When heavily doped GaP (F-43m) with 3.12% substitution of Ga by C ([C] = 7.7×10²⁰ cm⁻³) (periodic neutral impurities, r2SCAN lattice of the undoped host, spin-orbit coupling neglected) is calculated with LAK on r2SCAN geometries (remark: not checked against measurements), the magnetic moment per dopant atom is 0.47 Bohr magnetons, the μ(C) is 0.07 Bohr magnetons and the magnetization on the sites adjacent to C is 0.10 Bohr magnetons. When an O atom (bonded to 2 In and 2 Ga; to 1 In and 2 Ga without the defect; 3.79 Å from the defect) at an O vacancy holding one H (charge -1; as H on metal; the missing O was bonded to 1 In and 2 Ga; nearest metals Ga at 1.7 Å, In at 1.8 Å, Ga at 2.1 Å, Ga at 3.0 Å and Ga at 3.5 Å) in amorphous indium gallium zinc oxide with an atomic ratio of In:Ga:Zn = 2:3:1 is calculated with HSE06 on r2SCAN geometries (remark: such values missed their lab check; a learned potential made the glass; the structure isn't a minimum in HSE06; metals trap two of the electrons, and in HSE06 such forms are almost never as stable as charge +1; includes a lasting rearrangement of the glass), the ¹⁷O quadrupolar coupling constant C_Q is 4.94 MHz. We ran LC-ωPBE-D3(BJ)/SMD//B3LYP-D4 with no outer waters on the aqueous conversion of [Hf(C5H7NO4)(OH)2(H2O)2] (distorted pentagonal bipyramidal, singlet, ligand bound by 1 amine N and 2 carboxyl O) to [Hf(C5H7NO4)(OH)2(H2O)] (octahedral, singlet, ligand bound by 1 amine N and 2 carboxyl O) (balanced by liquid water; ligand, in any protonation state: L-glutamate) (remark: not checked against measurements) and found that its ΔG°(25 °C) is -9.5 kJ mol⁻¹. We ran RPBE on r2SCAN geometries on the recoil ejection of O from the surface of initially bare β-Si3N4(10-10), then modified (2 N replaced by 3 O: 0.8 per nm²) (kick along the outward normal to the O atom, which has 2 O-Si bonds to the surface and is outermost, 1.32 nm² cell at 0 K) (remark: not checked against measurements) and found that its E_removal (neutral O to infinite separation, unrelaxed) is 7.92 eV. We ran r2SCAN molecular dynamics on one impact of a neutral 50 eV Ar atom on bare Cu(111) (incident at 55° from the normal, on a line that passes 1.03 Å from Cu at the top and 1.82 Å from Cu at the top, slab at 0 K) (remark: not checked against measurements; one trajectory, not a mean) and found that its final number of broken substrate bonds is 0.00. We ran PBE0-D3(BJ)/SMD//B3LYP-D4 on the aqueous cleavage of the Ga-N bond of Ga(OH)2(H2O)-NHGa(OH)2(H2O) (a cluster model of GaN) by H2SO4 (3 further explicit waters, etchant at 1 mol/L, its parts already together, a path on which the metal first binds the new group) (remark: this method missed its lab check; the metal has fewer neighbors than in many solids, so may react far more easily than its film; the metal may hold too few waters; ωB97M-V's barriers on metals are below measured ones; forms with a further bridge, which can be much lower, were left out) and found that its ΔG‡ at 25 °C (maximum rise in G from the reactants or any prior minimum) is 69.6 kJ mol⁻¹ and its log10(k_Eyring/s⁻¹) per bond at 25 °C with 1 mol/L pre-associated etchant is 0.6. We ran r2SCAN+rVV10 on HCOOH on clean Al(111) (adsorbed without dissociation, 0.91/nm²) (remark: this method missed its lab check) and found that its adsorption energy, defined as E(adsorbate/surface) − E(surface) − E(free adsorbate) is -1.00 eV. We ran r2SCAN on brittle cleavage parallel to the (001) crystallographic plane of TiGe2 in Fddd, #70 (C54 phase, b < a < c, cleaved at the 2.19 Å interlayer spacing, both surfaces terminated by Ti and Ge) (remark: not checked against measurements) and found that its rigid W_sep (both faces together, unrelaxed) is 3.46 J/m², its critical cleavage stress σc for rigid separation is 29.2 GPa, its displacement jump at peak traction is 0.6 Å and its unrelaxed cleavage energy per broken bond is 0.78 eV. When S on O's site next to interstitial Li in alpha-quartz SiO2 in P3221 (net spin 0 μB at charge +1 and 1 μB at charge 0) is calculated with DD-r2SCAN (remark: one charge is never the lowest (negative U); the pair isn't bound at some charges), the (+1/0) thermodynamic transition level above the valence band edge is 8.54 eV and the (+1/0) thermodynamic transition level below the conduction band edge is 2.04 eV. When P diffusing interstitially in Ta in Im-3m, #229 is calculated with r2SCAN+rVV10 on rescaled r2SCAN geometries (remark: not checked against measurements), the migration energy for three-dimensional diffusion excluding zero-point energy is 0.96 eV and the ZPE-corrected 3D migration barrier (ZPE from r2SCAN) is 0.94 eV. When randomly placed Si atoms on Fe sites in FeSi2 in P4/mmm (6.2 per 100 lattice sites, or 19% of the Fe sites, begun with parallel moments) is calculated with LDA on PBEsol geometries (remark: a cell changed shape, which a film might not allow), the mean absolute local magnetic moment is 0.02 Bohr magnetons and the maximum absolute atomic magnetic moment is 0.58 Bohr magnetons. When oxygen vacancy (V_O) in the vicinity of the GeO2/Ge(001) interface (1.9 Å into the amorphous GeO2 from interface 1, total charge 0, reaction: Ge-Ge + HF → Ge-F + H-Ge) is calculated with HSE06 (remark: one path at one site in one model; the products have a lower arrangement; not checked against measurements), the reverse barrier is 1.38 eV and the EFS − EIS is 0.50 eV. When C on Al's site next to Ge on Al's site in alpha-Al2O3 in R-3c (charge -1, spin 1/2, about C3 symmetry, nucleus: O with 4 Al at 1.89 to 2.00 Å, 2.67 Å from the atom with the most spin, mean of 3 alike) is calculated with r2SCAN on HSE06 geometries (remark: this charge is never the stable one; in a test radical the isotropic part was over 25% off the all-electron value), the ¹⁷O A_iso is -38.8 MHz and the A_dip(¹⁷O) (A∥ = A_iso + 2A_dip) is -6.71 MHz. We ran r2SCAN+rVV10 on the Mo(110)/w-Al0.67Sc0.33N(0001)/Mo(110) capacitor in short circuit (8 cation planes thick, ordered alloy with zigzag chains of the rarer cation, bcc Mo strained to fit the film, single domain, with 1/3 O added for each outermost cation at its top interface) (remark: not checked against measurements; an interface reacted) and found that its difference in average electron barrier height of the two interfaces (polarization up minus down) is -0.29 eV, its areal energy difference ΔE/A (polarised up minus polarised down) is -0.67 J/m² and its top-electrode bias that makes the up and down polarization states degenerate, to first order is 0.31 V. We ran PBEsol on HSE06 geometries on a nearest-neighbor O_C–Ti_Si pair in 4H-SiC (4H polytype, charge -1, spin 1/2, on the hexagonal site of C and the quasi-cubic site of Si, about Cs symmetry, nucleus: Ti with 1 O at 2.04 Å, 3 C at 2.07 to 2.30 Å and 1 Si at 2.61 Å, part of the defect and with the most spin) (remark: transition-metal guests' couplings missed their lab check; the orbital term is left out, and may be large) and found that its ⁴⁷Ti anisotropic hyperfine coupling b (A∥ = a + 2b) is 8.83 MHz. When a nearest-neighbor Se_Si–Sn_Si pair in diamond cubic Si in Fd-3m, #227 (charge +1, spin 1/2, about C3v symmetry, nucleus: Si with 3 Si at 2.34 Å and 1 Se at 2.51 Å, with the most spin, mean of 3 alike) is calculated with r2SCAN on HSE06 geometries (remark: probably depends on the cell's size; the isotropic part lacks core polarization), the Si-29 contact hyperfine constant is -36.3 MHz and the anisotropic ²⁹Si hyperfine constant b (A∥ = a + 2b) is -14.3 MHz.